Computed values

Crystal & Case & Functional & Remark & Adsorption energy (negative if bound) [eV] & Adsorption energy (against half a free O2 molecule) [eV] \\
\hline
O adatom on freestanding monolayer WSe2 & coverage of 0.66 × 10¹⁴ cm⁻² & ωB97M-V//r2SCAN+rVV10 & not checked against measurements & -2.88 & -0.20 \\